1. Bi2TeS in P3m1: r²SCAN computed band gap E_g 0.0 eV
2. elpasolite Cs2NaLuF6: PBE0 computed band gap E_g 9.6 eV
3. Na3Mn5O10 in C2/m: r²SCAN+U computed band gap E_g 1.2 eV
4. CsCrBr3 in C2/m: r²SCAN+rVV10 computed band gap E_g 0.6 eV
5. thortveitite-type In2Si2O7: HSE computed band gap E_g 4.7 eV
6. MnPdF6 in P312: r²SCAN+U computed band gap E_g 0.8 eV
7. YInN2 in R-3m: HSE computed band gap E_g 2.7 eV
8. Sr2CuO2I in R-3m: HSE computed band gap E_g 4.1 eV